First-principles data

Mg4IrRhSn2 (P-6m2) by LAK -> density of states within about 0.2 eV of the Fermi level 0.383 states/eV per atom
trigonal nickel cobalt germanide NiCo₂Ge₂ (P3m1, no. 156) by LDA (VWN) -> density of states within about 0.2 eV of the Fermi level 0.868 states/eV per atom
hexagonal TaGe₂ (tantalum digermanide) (P6₂22, no. 180), +2.25% shear strain between [0001] and [1-100] by HSEsol -> density of states within about 0.2 eV of the Fermi level 0.305 states/eV per atom, energy relative to the unstrained cell 3.022 meV/atom, shear stress 2.750 GPa
tetragonal Cs-K-In-Pb compound CsKIn₂Pb₂ (P4mm, no. 99) by AM05 (remark: doubtful) -> density of states within about 0.2 eV of the Fermi level 0.161 states/eV per atom
Pb2Si3 (C2/m), on the lattice of Sn2Si3 by optPBE-vdW -> density of states within about 0.2 eV of the Fermi level 0.088 states/eV per atom
monoclinic Sn₂TaSe₄Te₂ (C2/m, no. 12), +0.5% biaxial strain in the (001) plane by HSE06+D3(BJ) -> density of states within about 0.2 eV of the Fermi level 0.205 states/eV per atom, energy relative to the unstrained cell 0.295 meV/atom, mean in-plane stress, positive in tension 0.340 GPa
orthorhombic Sc-Ni-Zn compound Sc₂Ni₂Zn (Immm, no. 71) by DFT (r2SCAN) -> density of states within about 0.2 eV of the Fermi level 0.598 states/eV per atom, Drude plasma energy (mean over directions) 4.260 eV, resistivity times mean free path, ρλ (mean over directions) 12.29 10⁻¹⁶ Ω m²
tetragonal Zr₃BC₃ (P4/mmm, no. 123) by DFT (r2SCAN) -> density of states within about 0.2 eV of the Fermi level 0.204 states/eV per atom
trigonal Ag-Sn compound Ag₂Sn₃ (P3̄m1, no. 164) by vdW-DF2 -> density of states within about 0.2 eV of the Fermi level 0.516 states/eV per atom, shear modulus (Hill average) 1.69 GPa, Young's modulus (Hill average) 4.99 GPa, elastic constant C11 35.30 GPa, elastic constant C12 29.08 GPa, elastic constant C13 33.53 GPa
IrAl5 (Pmmm), +2.4% biaxial strain in the (010) plane, other dimensions held by MGGAC -> density of states within about 0.2 eV of the Fermi level 0.343 states/eV per atom
SrYAu2Zn2 (P-3m1) by rSCAN -> density of states within about 0.2 eV of the Fermi level 0.617 states/eV per atom
β-tin, +1% uniaxial strain along [100] by r²SCAN+rVV10 -> density of states within about 0.2 eV of the Fermi level 0.437 states/eV per atom, mean Fermi velocity 13.34 10⁵ m/s, energy relative to the unstrained cell 0.364 meV/atom, uniaxial stress, positive in tension 0.489 GPa